Computed values

- La3ScPt4 intermetallic (No. 123): SevenNet-0 (machine-learned potential) elastic constant C44 11.40 GPa, Poisson's ratio (Hill average) 0.427, longitudinal speed of sound in a polycrystal 3.238 km/s, transverse speed of sound in a polycrystal 1.159 km/s, elastic Debye temperature 137.9 K
- Y2In2SeS5 (No. 8): r²SCAN+D3(BJ) formation energy -1.57 eV/atom
- W2Mo2S5Te3 (No. 156), -1.6% [11-20] uniaxial strain: PET-OMat-S+D3(BJ) (machine-learned potential) volume 19.5 Å³/atom
- C18H12ClN3O3 (P-1), at 2 GPa: DSH computed band gap 3.86 eV